Simulation summary

Within RPBE//rev-vdW-DF2, the SiH4* → SiH3* + H* step on ruthenium(0001) carrying 3.1 preadsorbed N,N'-dimethylacetamidinate (Me-amd) ligands per nm² (1.59 nm² cell, Me-amd: N,N'-dimethylacetamidinate) (remark: any barrier to entering the layer is left out) is found to have an energy of the activated complex relative to the reactant in the gas phase of -0.28 eV.